DFT results

Nb2WC2 (R3m) | optB88-vdW | density of states within about 0.2 eV of the Fermi level: 0.519 states/eV per atom
TiIn6 (Fm-3m), fixed ZrIn6 cell | PBEsol | density of states within about 0.2 eV of the Fermi level: 0.653 states/eV per atom
Zr3Te2 (I4/mmm) | rVV10 (remark: without LO-TO splitting) | top optical phonon: 210 cm-1
Li2LaScTe4 (P2/m) | r2SCAN+D3(BJ) (remark: doubtful) | mean electronic relative permittivity: 8.019 | long-wavelength refractive index (mean over directions): 2.832